First-principles data

Formula	Symmetry	System	Functional	Remark	net spin moment [μB per atom]
MnCdS$_2$	Cm	under uniaxial strain of -2.4% in the [010] direction	LDA	-	0.00
monoclinic Gd$_2$O$_3$	C2/m	-	GGA-PBEsol	-	2.80
MnCd$_2$O$_4$	I4$_1$/acd	-	PBE+U	-	0.43
Ni$_3$Ag$_2$	R-3m	-	GGA-PBEsol	doubtful	0.32